Ar at an interstitial site in RuAl (space group Pm-3m) (energetically preferred site, Ar with 4 Al and 4 Ru neighbors) was studied in r2SCAN, where its vibrational energy ħω of Ar in the fixed host (lowest of three modes) equals 32 meV, its vibrational energy ħω of Ar in the fixed host (middle of three modes) equals 32 meV and its vibrational energy ħω of Ar in the fixed host (highest of three modes) equals 42 meV.
Interstitial Ar in TiN (space group Fm-3m) (another low site, Ar takes a site of N and pushes that atom out, Ar next to 4 N and 6 Ti, host N displaced off the lattice sites, 0.55 Å from the nearest ideal N site) was studied in r2SCAN, where its vibrational energy ħω of Ar in the fixed host (lowest of three modes) equals 42 meV, its vibrational energy ħω of Ar in the fixed host (middle of three modes) equals 42 meV and its vibrational energy ħω of Ar in the fixed host (highest of three modes) equals 49 meV.